Within HSE, Hg on the Ge site in argutite (germanium(IV) oxide) (charge -1, spin 1/2, about D2h symmetry, nucleus: Ge with 6 O at 1.78 to 1.93 Å, 3.5 Å from the atom with the most spin, mean of 4 alike) is found to have a quadrupole coupling eQVzz/h of ⁷³Ge of 44.9 MHz, a field-gradient asymmetry η of 0.23 and a net spin on the atom (in its Voronoi cell) of 0.000 electrons.